Formula	Space group	System	Theory	Calculated band gap Eg [eV]	experiment
2H-SiC	P6₃mc, No. 186	+1.5% biaxial strain in the (10-10) plane	PBEsol	2.0	unstrained SiC (2H, P63mc): band gap 3.3 eV (indirect)